Computed values

[r²SCAN+U] Ce7Ni2O16 (I41/amd): mass density = 6.97 g/cc, energy above the convex hull of competing phases = 94 meV per atom
[r²SCAN+rVV10] Bi7MoO8(NO3)8 (Cm): mass density = 5.92 g/cc, cohesive energy = 3.95 eV atom⁻¹
[SCAN] La2O2(CO3) (C2/c): mass density = 5.38 g/cc
[r²SCAN] Ta4Mo3C8 (I4/mmm): mass density = 10.90 g/cc, energy above the convex hull of competing phases = 299 meV per atom, cohesive energy = 7.44 eV atom⁻¹, density of states at the Fermi energy = 0.44 per eV per atom
[r²SCAN] Sc4Sn2N3 (P-3m1): mass density = 5.43 g/cc, cohesive energy = 5.60 eV atom⁻¹, density of states at the Fermi energy = 0.27 per eV per atom
[r²SCAN] CaSi7N10 (Pc): mass density = 2.94 g/cc, energy above the convex hull of competing phases = 54 meV per atom, cohesive energy = 5.87 eV atom⁻¹
[PBEsol] Sr2Sb2O7 (Fd-3m): mass density = 5.90 g/cc, energy above the convex hull of competing phases = 69 meV per atom, density of states at the Fermi energy = 0.20 per eV per atom
[r²SCANh] CaY7Mn7ThO24 (P1): mass density = 5.91 g/cc, energy above the convex hull of competing phases = 48 meV per atom
[r²SCAN] LaNi2Zn3 (P6/mmm): mass density = 7.76 g/cc, energy above the convex hull of competing phases = 14 meV per atom, cohesive energy = 3.30 eV atom⁻¹, density of states at the Fermi energy = 0.67 per eV per atom
[r²SCAN] Th3Te (C2/m), ISPIN = 1: mass density = 10.92 g/cc, cohesive energy = 5.51 eV atom⁻¹, density of states at the Fermi energy = 0.929 per eV per atom
[r²SCAN] SrCa3Ni13 (R3m): mass density = 6.16 g/cc, energy above the convex hull of competing phases = 70 meV per atom, cohesive energy = 4.05 eV atom⁻¹, density of states at the Fermi energy = 0.74 per eV per atom
[r²SCAN+rVV10] Tl3PmCl6 (P21/c): mass density = 5.15 g/cc, energy above the convex hull of competing phases = 53 meV per atom
[r²SCAN] FePd3 (P4/mmm): mass density = 10.86 g/cc, energy above the convex hull of competing phases = 22 meV per atom, cohesive energy = 4.38 eV atom⁻¹, density of states at the Fermi energy = 0.62 per eV per atom
[optB86b-vdW] Lu3O3(OH)Se (R-3m): mass density = 8.88 g/cc, energy above the convex hull of competing phases = 27 meV per atom
[optB86b-vdW] BiCuO2 (P21/m): mass density = 7.79 g/cc, energy above the convex hull of competing phases = 25 meV per atom
[r²SCAN+rVV10] tetragonal BaZn2As2: mass density = 6.13 g/cc, energy above the convex hull of competing phases = 27 meV per atom, cohesive energy = 3.16 eV atom⁻¹